Simulation summary

formula  symmetry  case  method  remark  surface energy σ [J m-2]  experimental value
monoclinic hafnium titanate  #4  (001)-oriented surface, 10.1 Å slab  PBE  doubtful: it includes the strain energy of another functional's geometry  2.49  -
hexagonal ZrSiC$_2$  #186  (11$\bar{2}$0)-oriented surface, 8.3 Å slab  SevenNet-l3i5 (machine-learned potential)  -  0.74  -
clinosafflorite (cobalt diarsenide)  -  (010)-oriented surface, 5.8 Å slab  r2SCAN+rVV10  doubtful: it includes the strain energy of another functional's geometry  1.51  -
M'-yttrium tantalate  #13  (010)-oriented surface, 5.4 Å slab  BLYP  doubtful: it includes the strain energy of another functional's geometry  0.42  -
B1 sodium hydride  -  (110)-oriented surface, 8.5 Å slab  LDA  -  0.60  -
Zn2STe  R3m  (11-20) surface, 4.0 Å film  LDA  doubtful: it includes the strain energy of another functional's geometry  0.40  -
monoclinic GeSiO$_4$  #4  (001)-oriented surface, 7.1 Å slab  SevenNet-0 (machine-learned potential)  -  1.44  -
orthorhombic nickel monosilicide  #59  (010)-oriented surface, 11.4 Å slab  MACE-MPA-0 (machine-learned potential)  doubtful  1.66  -
W  Im-3m  (111) surface, 5.5 Å film  spline MEAM (force field)  -  3.75  W (bcc, Im-3m): mean surface energy 2.8 J/m²
trigonal Al$_2$NP  #156  (11$\bar{2}$0)-oriented surface, 6.9 Å slab  PBEsol  -  0.47  -
orthorhombic indium(I) iodide  #63  (001)-oriented surface, 4.7 Å slab  PET-OMat-S (machine-learned potential)  -  0.08  -
tetragonal LaFeGe$_3$  #107  (100)-oriented surface, 6.5 Å slab  SevenNet-0 (machine-learned potential)  -  0.88  -
zinc-blende GaAs  F-43m  (110) surface, 10.1 Å film  Tersoff (force field)  -  0.92  surface energy 0.73 J/m² (single crystal, (110) face, indentation bend fracture)
cubic NbSeBr  #216  (001)-oriented surface, 5.2 Å slab  PET-OMat-S (machine-learned potential)  -  0.12  -
L11 PtCu  -  (10$\bar{1}$0)-oriented surface, 6.3 Å slab  PBE  -  1.80  -
rhombohedral La$_2$WO$_6$  #148  (11$\bar{2}$0)-oriented surface, 12.8 Å slab  PBE  -  0.60  -
orthorhombic LaAu  #63  (010)-oriented surface, 22.7 Å slab  vdW-DF  -  0.94  -
alpha-tin monosulfide  -  (110)-oriented surface, 7.6 Å slab  PBE  -  0.29  -
monoclinic PtNiCu$_2$  #12  (010)-oriented surface, 6.6 Å slab  PET-OMat-S (machine-learned potential)  -  1.97  -
WCu  Cmme  (001) surface, 8.0 Å film  SevenNet-l3i5 (machine-learned potential)  -  5.03  -
corundum-type indium oxide  #167  (0001)-oriented surface, 4.8 Å slab  PBE  doubtful: it includes the strain energy of another functional's geometry  1.13  -
NiZnSn2  P-3m1  (11-20) surface, 8.3 Å film  PET-OMat-S (machine-learned potential)  -  0.78  -
trigonal magnesium plumbide  #164  (10$\bar{1}$0)-oriented surface, 5.9 Å slab  r²SCAN  -  0.52  -
hexagonal TiNb$_3$C$_2$N$_2$  #187  (11$\bar{2}$0)-oriented surface, 6.1 Å slab  WC  doubtful: it includes the strain energy of another functional's geometry  3.23  -